First-principles data

[LAK on r2SCAN geometries] amorphous InGaZnO4, Zn atom (neighbours O at 2.09, 2.11, 2.11 and 2.28 Å; H at 1.61 Å; nearest metal Zn at 2.75 Å; 1.61 Å from the defect) at interstitial H (charge -1; as H on metal; nearest metals Zn at 1.6 Å, Zn at 1.8 Å, In at 2.7 Å, In at 2.7 Å and Zn at 3.2 Å) (remark: such values missed their lab check; a learned potential made the glass; usually not the lowest form at this charge; includes a lasting rearrangement of the glass): quadrupole coupling C_Q of ⁶⁷Zn = -12.9 MHz, field-gradient asymmetry η = 0.60